First-principles data

alpha-quartz GeO2 in P3221, neutral Ge vacancy, 27-atom cell by PBEsol → mean outward shift of the defect site's first shell of neighbours -0.207 Å, largest shift of a host atom 0.625 Å
C54-titanium disilicide, Ga dopant on a Si site, 25% Ga doping by PBE → density of states within about 0.4 eV of the Fermi level 0.532 states/eV per atom